According to HSE06, the sodium zirconium fluoride Na₅Zr₂F₁₃ (space group C2/m, #12) has a computed least direct gap of 8.61 eV and a computed band gap with spin-orbit coupling of 8.58 eV.
At the r²SCAN+rVV10 level, the barium gallium telluride BaGa₂Te₄ (space group I422, #97) shows a computed least direct gap of 1.05 eV and a computed band gap with spin-orbit coupling of 0.53 eV.
At the HSE06 level, the ytterbium silver molybdenum oxide YbAgMo₂O₈ (space group I4̄, #82) shows a computed least direct gap of 3.00 eV.
According to HSE06, Sb₂Te₅ (space group C2/m, #12) has a computed least direct gap of 0.73 eV, a computed band gap with spin-orbit coupling of 0.48 eV and a computed least direct gap with spin-orbit coupling of 0.59 eV.
According to HSE06, RaGdAgSe3 (space group Cmcm) has a computed least direct gap of 2.46 eV and a computed band gap with spin-orbit coupling of 2.05 eV.
According to HSE06, TlInC₂O₆ (space group C2/c, #15) has a computed least direct gap of 5.39 eV, a computed band gap with spin-orbit coupling of 5.37 eV and a computed least direct gap with spin-orbit coupling of 5.38 eV.
According to HSE06, the potassium calcium hydride K₂CaH₄ (space group I4/mmm, #139) has a computed least direct gap of 4.63 eV and a computed band gap with spin-orbit coupling of 4.56 eV.
At the HSE06 level, BaH₄I₂O₁₀·2H₂O (space group C2/c, #15) shows a computed least direct gap of 4.15 eV, a computed band gap with spin-orbit coupling of 4.15 eV and a computed least direct gap with spin-orbit coupling of 4.15 eV.